Relaxed structures from a DFT study of a Ga vacancy near the interface of SiO2 on the polar faces of GaN

They can include metastable forms and reference structures, such as a clean host or a free molecule. Learned potentials proposed many of the starting structures, and made any amorphous part.

A periodic cell (Ga157H12N150O146Si66, charge -3), relaxed in HSE06:
531
Lattice="11.0371 11.4701 0 -11.9201 11.4701 0 0.483 -0.349 25.1699" pbc="T T T"
N 2.301 8.87 0.431
N -3.015 7.227 0.514
N -9.174 8.87 0.45
N -3.459 18.703 0.499
N -6.881 11.135 0.621
N 4.594 11.14 0.59
N -2.093 4.203 0.705
N 3.226 5.752 0.708
N 0.126 6.5 0.729
N -6.064 8.034 0.703
N 5.413 8.037 0.676
N -2.537 15.676 0.693
N -5.668 16.368 0.727
N 5.808 16.371 0.749
N 2.782 17.223 0.726
N -0.322 17.969 0.724
N -0.765 9.588 0.833
N 7.722 10.378 0.824
N -1.204 21.061 0.811
N -1.163 1.212 0.902
N 1.016 3.489 0.857
N -3.756 10.371 0.852
N -10.026 11.953 0.858
N 1.45 11.952 0.851
N -1.607 12.682 0.916
N -4.719 13.416 0.908
N 6.76 13.419 0.888
N 0.567 14.962 0.864
N -7.803 14.213 0.972
N 3.67 14.213 0.97
Ga -7.406 9.37 1.238
Ga 4.079 9.373 1.225
Ga -3.461 5.451 1.274
Ga 1.894 7.083 1.28
Ga -1.214 7.758 1.268
Ga -4.276 8.567 1.341
Ga 7.199 8.573 1.348
Ga -10.456 10.112 1.338
Ga 1.037 10.108 1.333
Ga -3.906 16.931 1.274
Ga 1.434 18.552 1.285
Ga -1.666 19.237 1.266
Ga 2.771 4.02 1.449
Ga -0.351 4.758 1.377
Ga 5.006 6.226 1.37
Ga -5.157 11.609 1.405
Ga 6.319 11.603 1.392
Ga -8.199 12.38 1.373
Ga 3.284 12.371 1.366
Ga -0.804 16.235 1.386
Ga 4.557 17.69 1.384
Ga 0.561 1.725 1.513
Ga -2.502 2.447 1.451
Ga -2.021 10.912 1.505
Ga 9.452 10.906 1.496
Ga 0.124 13.196 1.513
Ga -2.942 13.934 1.453
Ga -6.035 14.686 1.536
Ga 5.443 14.67 1.532
Ga 2.322 15.485 1.453
N -1.223 7.797 3.249
N -7.382 9.34 3.229
N 4.084 9.351 3.187
N -3.863 16.98 3.232
N -1.658 19.278 3.222
N -0.329 4.745 3.326
N -3.416 5.517 3.256
N -6.489 6.28 3.317
N 4.993 6.261 3.282
N 1.907 7.069 3.25
N -4.284 8.557 3.286
N 7.192 8.555 3.262
N -10.448 10.094 3.289
N 1.022 10.092 3.284
N 6.3 11.615 3.319
N -8.235 12.384 3.341
N 3.234 12.386 3.332
N -0.778 16.222 3.333
N 1.458 18.541 3.253
N 0.585 1.701 3.422
N -2.526 2.456 3.392
N 2.772 4 3.372
N -2.06 10.868 3.421
N 9.431 10.865 3.393
N -5.163 11.611 3.357
N 0.14 13.173 3.427
N -2.965 13.932 3.395
N -6.046 14.68 3.441
N 5.431 14.684 3.436
N 2.324 15.475 3.379
Ga 0.136 6.544 3.912
Ga -2.965 7.279 3.943
Ga -6.061 8.071 3.931
Ga -9.131 8.836 3.942
Ga 2.373 8.839 3.946
Ga -0.34 18.032 3.928
Ga -1.195 1.171 4.041
Ga 1.008 3.494 4.005
Ga -2.1 4.253 3.97
Ga -5.16 5.014 3.983
Ga 3.243 5.8 3.967
Ga 5.424 8.069 3.963
Ga -0.731 9.563 3.954
Ga -3.838 10.338 3.983
Ga 7.63 10.318 4.027
Ga -6.931 11.104 3.972
Ga 4.554 11.091 3.959
Ga -10.008 11.872 3.971
Ga 1.474 11.869 3.971
Ga -1.634 12.666 4.034
Ga -4.724 13.4 4.023
Ga 6.749 13.368 4.026
Ga -7.827 14.18 4.013
Ga 3.647 14.17 4.002
Ga 0.55 14.975 4.01
Ga -2.56 15.751 3.99
Ga -5.597 16.503 3.986
Ga 2.771 17.271 3.956
Ga -3.418 18.762 3.987
Ga -1.19 21.03 3.956
N 5.235 8.017 5.804
N -3.26 18.627 5.827
N 1.009 3.484 5.931
N -2.101 4.27 5.914
N -5.17 5.04 5.926
N 3.219 5.752 5.899
N 0.133 6.542 5.877
N -2.969 7.298 5.901
N -6.044 8.077 5.9
N -9.112 8.848 5.901
N 2.316 8.866 5.892
N -0.745 9.577 5.902
N -3.841 10.341 5.935
N 7.679 10.524 5.858
N -6.924 11.108 5.933
N 4.541 11.121 5.912
N -10.006 11.878 5.918
N 1.451 11.88 5.92
N 6.718 13.444 5.949
N 3.638 14.192 5.945
N 0.555 14.959 5.94
N -2.542 15.687 5.929
N -5.609 16.482 5.925
N 2.803 17.267 5.898
N -0.268 18.02 5.885
N -1.157 21.055 5.904
N -1.156 1.212 5.974
N -1.629 12.637 5.976
N -4.738 13.398 5.957
N -7.827 14.18 5.96
Ga -0.32 4.75 6.523
Ga 5.019 6.341 6.549
Ga 1.938 7.063 6.489
Ga -1.197 7.805 6.532
Ga 4.161 9.31 6.544
Ga 9.368 10.828 6.518
Ga 6.344 11.582 6.547
Ga 3.227 12.377 6.535
Ga 8.497 13.927 6.52
Ga 5.422 14.717 6.548
Ga 2.319 15.493 6.531
Ga -0.789 16.252 6.516
Ga 1.467 18.529 6.521
Ga -1.691 19.283 6.528
Ga 0.604 1.698 6.561
Ga 2.761 4.015 6.556
Ga -3.417 5.526 6.587
Ga -6.486 6.299 6.57
Ga -4.283 8.566 6.573
Ga -7.361 9.333 6.577
Ga -10.461 10.105 6.554
Ga 1.012 10.1 6.558
Ga -2.063 10.836 6.556
Ga -5.158 11.622 6.576
Ga -8.258 12.389 6.556
Ga 0.151 13.164 6.56
Ga -2.97 13.93 6.554
Ga -6.044 14.723 6.563
Ga -3.859 17.049 6.573
N 1.936 7.059 8.424
N 0.624 1.695 8.523
N 2.732 4.025 8.501
N -0.33 4.734 8.469
N -6.483 6.3 8.536
N 4.999 6.282 8.533
N -1.212 7.811 8.486
N -4.275 8.574 8.539
N 4.119 9.339 8.539
N -10.435 10.127 8.53
N 1.012 10.106 8.534
N -2.042 10.826 8.51
N 9.435 10.864 8.476
N -5.145 11.625 8.532
N 6.324 11.647 8.517
N -8.26 12.398 8.508
N 3.215 12.395 8.489
N 0.169 13.154 8.529
N -2.979 13.919 8.488
N 8.483 13.956 8.454
N -6.051 14.714 8.519
N 5.41 14.733 8.498
N 2.307 15.515 8.465
N -0.776 16.227 8.467
N 1.478 18.535 8.463
N -1.639 19.301 8.519
N -3.442 5.533 8.553
N -7.345 9.333 8.555
N -3.869 16.984 8.559
N 7.197 8.591 8.764
Ga -1.207 1.204 8.987
Ga 0.175 6.537 8.986
Ga -1.645 12.647 9.048
Ga 3.621 14.218 9.035
Ga -0.296 18.016 9.041
Ga -2.099 4.24 9.113
Ga 2.347 8.813 9.112
Ga 7.665 10.338 9.121
Ga 4.567 11.14 9.095
Ga -6.924 11.155 9.118
Ga -4.738 13.434 9.149
Ga 6.727 13.434 9.107
Ga -7.849 14.227 9.059
Ga 0.559 14.983 9.098
Ga -2.54 15.706 9.126
Ga -3.45 18.796 9.129
Ga 1.89 20.291 9.14
Ga -1.173 21.088 9.118
Ga 0.992 3.485 9.172
Ga 3.241 5.796 9.161
Ga -2.959 7.301 9.194
Ga -6.011 8.046 9.207
Ga 5.491 8.056 9.153
Ga -0.723 9.555 9.199
Ga -3.802 10.355 9.177
Ga -9.998 11.895 9.21
Ga 1.495 11.865 9.171
Ga -5.632 16.493 9.235
Ga 5.828 16.478 9.232
Ga 2.779 17.27 9.171
N -1.229 1.249 10.871
N 0.23 6.533 10.857
N -7.903 14.257 10.948
N 3.561 14.251 10.921
N -1.626 12.644 10.959
N -0.282 18.023 10.963
N -2.117 4.239 11.055
N 3.244 5.782 11.094
N -9.109 8.826 11.093
N 2.367 8.822 11.065
N -3.739 10.378 11.12
N 7.758 10.433 11.124
N -6.94 11.171 11.093
N 4.545 11.167 11.09
N -4.764 13.426 11.107
N 6.689 13.461 11.068
N 0.522 14.961 11.076
N -2.535 15.652 11.058
N 2.775 17.275 11.095
N 0.916 3.461 11.199
N -2.967 7.289 11.178
N -5.997 8.069 11.235
N -0.677 9.484 11.21
N -3.393 18.752 11.219
N -1.109 21.079 11.159
N 5.458 8.061 11.266
N -9.971 11.912 11.285
N 1.517 11.885 11.263
N -5.662 16.451 11.276
N 5.772 16.457 11.254
Ga 4.129 9.353 11.442
Ga 0.111 13.149 11.44
Ga -1.613 19.264 11.418
Ga -7.35 9.366 11.455
Ga -0.366 4.862 11.586
Ga -1.119 7.614 11.641
Ga 9.525 10.978 11.634
Ga 8.483 13.918 11.642
Ga -0.796 16.271 11.64
Ga 0.45 1.613 11.667
Ga -1.94 10.875 11.726
Ga -5.12 11.634 11.716
Ga 6.365 11.655 11.68
Ga -8.153 12.547 11.72
Ga 3.333 12.533 11.704
Ga -2.963 13.88 11.72
Ga -6.166 14.618 11.711
Ga 5.285 14.612 11.695
Ga 2.294 15.497 11.748
Ga 2.735 4.027 11.777
Ga -3.455 5.469 11.761
Ga 1.91 7.022 11.755
Ga 7.257 8.659 11.82
Ga -3.838 16.929 11.778
Ga 1.433 18.498 11.808
Ga -4.208 8.636 11.889
Ga 1.088 10.039 11.897
Ga -10.381 10.076 11.898
Ga 4.933 6.294 11.959
Ga 4.458 17.759 11.958
O -0.845 6.051 13.054
O 10.515 11.818 13.158
O -7.022 13.509 13.198
O 4.398 13.534 13.189
H 2.727 3.935 13.309
H 1.69 6.942 13.271
O -1.206 11.406 13.341
H 2.256 15.396 13.274
H 1.269 18.435 13.321
O -5.371 11.213 13.43
O 6.193 11.401 13.439
O 8.524 13.504 13.411
O -0.859 16.768 13.378
O -2.967 13.365 13.463
O -3.535 16.669 13.531
O -3.282 5.283 13.553
O 7.355 8.999 13.633
O 1.482 9.732 13.639
O -4.082 8.928 13.694
O 0.955 21.178 13.651
O 4.783 6.33 13.801
O 4.291 17.816 13.792
Si -1.866 5.575 14.232
Si 9.383 12.414 14.219
Si -2.191 12.243 14.328
Si -2.146 16.768 14.32
Si -4.514 10.305 14.44
Si 7.052 10.408 14.357
O 8.483 11.156 14.722
Si -6.945 13.847 14.803
Si 4.446 13.888 14.79
Si -9.17 9.445 14.932
Si 2.364 9.456 14.937
O -5.79 14.999 14.912
O 5.552 15.094 14.883
O 2.686 19.521 14.946
O -1.305 4.266 14.973
O 3.153 8.045 14.953
O -8.053 10.63 14.969
O 3.517 10.607 14.968
O -3.218 11.148 14.964
Si 3.935 6.642 15.129
Si 3.419 18.091 15.121
O -2.175 18.129 15.246
O -1.895 6.812 15.278
O -8.385 14.373 15.316
O 2.985 14.365 15.296
O -2.035 15.532 15.344
O 2.283 16.92 15.313
O -0.89 1.677 15.444
O 2.813 5.466 15.356
O -1.332 12.98 15.5
O 0.995 3.471 15.7
O -5.538 10.11 15.699
O 6.092 10.273 15.68
O -6.54 12.595 15.731
O 4.903 12.668 15.736
O 0.447 14.9 15.775
Si -0.578 3.192 15.924
Si 2.509 3.99 15.929
Si 1.961 15.454 15.922
O -4.16 5.815 16.025
Si -6.845 11.022 15.976
Si 4.711 11.07 15.959
O -4.471 17.174 16.034
Si -1.09 14.475 16.078
Si -5.096 15.67 16.214
Si 6.303 15.752 16.156
O 1.477 9.529 16.278
O 1.025 20.968 16.294
Si -3.004 6.907 16.433
Si -3.296 18.271 16.39
O -6.759 6.69 16.543
O 4.811 6.744 16.537
O 8.258 8.382 16.601
O -3.344 8.477 16.683
O 7.454 14.746 16.664
O -1.033 9.827 16.865
O -4.074 14.61 16.867
O -1.451 21.32 16.881
O -6.297 15.862 17.292
O 5.182 15.85 17.326
O -1.142 3.313 17.459
O 2.655 4.043 17.516
Si -2.508 9.609 17.504
Si 0.45 9.555 17.492
Si 8.987 9.55 17.464
O -7.33 10.772 17.498
O 4.221 10.774 17.475
O 2.181 15.55 17.5
Si 0.019 21.03 17.518
O -1.582 14.51 17.646
O 8.039 10.851 17.654
Si 5.293 5.882 17.841
O -2.402 6.406 17.849
O -3.417 10.924 17.755
Si 4.799 17.337 17.861
O -2.757 17.832 17.857
Si -2.677 3.149 18.009
Si -3.129 14.534 18.183
O 0.502 8.139 18.303
O 0.057 19.621 18.336
O -10.568 10.773 18.513
O 0.866 10.766 18.503
O -4.903 6.368 18.694
O 6.633 6.358 18.668
O 8.108 13.21 18.739
Si 2.76 4.819 18.906
O 4.084 5.761 18.909
Si 7.533 11.714 18.945
Si 2.276 16.287 18.91
O 3.605 17.22 18.939
O -2.135 9.131 19.013
O 9.322 9.117 18.994
Si -7.112 11.238 19.028
Si 4.405 11.257 19.006
O -3.45 13.203 19.024
O -3.144 4.292 19.073
O 1.469 5.765 19.149
Si -3.366 5.903 19.051
Si -3.977 11.687 19.084
O 5.948 11.705 19.136
Si -3.755 17.375 19.053
O -5.564 11.625 19.192
O -3.53 15.771 19.161
O 0.99 17.232 19.173
O -7.959 12.598 19.28
O 3.521 12.594 19.26
Si 0.985 7.248 19.572
Si 0.528 18.721 19.6
O 2.396 15.071 19.944
O 2.867 3.618 19.962
O -7.533 10.006 20.011
O 3.979 10.023 19.992
Si -10.756 11.285 20.047
Si 0.709 11.279 20.039
O 2.264 7.984 20.224
O 1.636 1.341 20.307
Si 9.401 10.056 20.32
O 8.119 11.029 20.296
O 1.187 12.804 20.29
Si -8.815 13.534 20.296
Si 2.657 13.522 20.279
O 1.815 19.436 20.26
O -2.877 6.552 20.44
Si -2.069 10.031 20.363
O -3.394 10.943 20.405
O -0.837 11.071 20.442
O 10.649 11.075 20.406
O -3.319 18.067 20.436
O -0.248 7.044 20.628
O -0.698 18.549 20.658
Si 2.835 9.326 20.926
Si -8.663 9.315 20.954
O -9.885 10.368 21.043
O 1.61 10.375 21.017
Si -1.705 7.29 21.285
Si -2.161 18.804 21.293
O -2.43 20.395 21.45
O -1.954 8.879 21.466
O 3.511 13.639 21.639
O -7.965 13.638 21.659
O 4.895 11.511 22.349
O 3.221 8.904 22.446
O -6.574 11.508 22.361
O -8.252 8.906 22.47
O -1.842 6.724 22.816
Si -7.089 12.95 22.812
Si 4.383 12.953 22.799
O -2.282 18.222 22.817
O -5.746 8.971 23.426
O 5.721 8.97 23.395
O 4.929 4.497 23.488
O 2.34 5.065 23.549
O 1.116 7.663 23.524
O 5.594 13.733 23.542
O 4.49 15.975 23.507
O -0.859 16.084 23.535
O 0.683 19.129 23.534
O -1.667 2.255 23.603
O -3.113 4.412 23.642
O -0.416 4.619 23.551
O -5.88 13.727 23.557
O -2.114 13.718 23.608
O -3.553 15.874 23.614
O 1.899 16.535 23.565
O 1.129 1.187 23.737
O -4.5 6.584 23.668
O 6.978 6.583 23.651
O 0.681 12.658 23.74
O 4.281 6.927 23.799
O -3.138 8.65 23.823
Si 2.295 8.706 23.789
O 8.324 8.66 23.8
Ga -5.873 10.71 23.808
O -1.568 10.669 23.835
Ga 5.607 10.707 23.791
O 9.908 10.675 23.809
O -4.128 11.228 23.817
O 7.35 11.234 23.782
O 3.841 18.399 23.822
Si 1.853 20.175 23.807
Ga 0.78 5.909 23.949
Si -2.946 7.065 23.949
O -9.798 10.216 23.875
O 1.683 10.22 23.861
O 3.248 12.544 23.945
Ga 0.329 17.375 23.949
Si -3.395 18.549 23.947
O -8.221 12.529 23.958
Si -2.123 15.254 24.046
Ga -5.313 15.491 23.966
Ga 6.163 15.483 23.976
Ga -0.617 0.907 24.113
Si -1.678 3.784 24.056
Si 3.787 5.4 24.09
Si -5.737 7.574 24.109
Si 5.74 7.577 24.09
Ga -1.061 12.378 24.121
Si 3.343 16.871 24.106
Si 8.448 10.187 24.239
Si -3.028 10.18 24.258
Si -9.598 11.762 24.277
Si 1.88 11.764 24.27
H 1.507 3.085 25.007
H -0.337 9.357 24.989
H 7.22 13.035 25.035
H 1.058 14.561 25.013
H -0.77 20.833 24.967
H -4.262 13.034 25.054
H -7.246 13.881 25.129
H 4.22 13.881 25.126
